Calculated properties

Task: estimate the DFT (r2SCAN) result for Ba4Zn2PNAs2 [Pm] (-1% biaxial strain in the (001) plane).
Answer: CBM effective mass 0.34 m_e

Q: What does DFT (r2SCAN) give for HP2-SiS₂?
A: The CBM effective mass is 0.92 m_e.